formula & case & method & remark & result \\
\hline
free-standing (101) slab of polar orthorhombic (Pca21) Hf$_{0.5}$Zr$_{0.5}$O$_2$ with 8 cation layers & spontaneous polarization along c, Hf/Zr/Hf/Zr plane sequence, top and bottom surfaces each with 4 H$_2$O added per 37 Å² & PBEsol on r²SCAN+rVV10 geometries & the same calculation in r2SCAN+rVV10 missed its lab check; includes the effect of the field from its faces' net charge; it may have no barrier to the lower form; only metastable & energy change from the bare film (per H2O taken up, negative if favorable) -1.299 eV \\
a free-standing (001) film of 4 cation layers cut from polar orthorhombic (Pca21) HfO2 & polar axis c, 1×2 cell, with 1 × (O²⁻ added on the positive face and O²⁻ taken off on the negative face) per 52 Å² cell, faces named by its polarization as cut & one-shot HSE06 on r²SCAN+rVV10 orbitals and geometries & not checked against measurements; the film left that phase as it relaxed, and what it became depends on the search; rough, as the bare film leaves this phase & energy change from the bare film (per pair of charges put on the faces, negative if favorable) 0.633 eV \\
free-standing (011) slab of polar orthorhombic (Pca21) ZrO$_2$ with 8 cation layers & polar axis ∥ c, 1 (O → NH)/38 Å² on each face, +/− faces defined by as-cut P & r²SCAN+rVV10 & not checked against measurements; the film left that phase as it relaxed, and what it became depends on the search; rough, as the bare film leaves this phase & energy change from the bare film (per O replaced by NH, taking up NH3 and giving off H2O, negative if favorable) 1.214 eV \\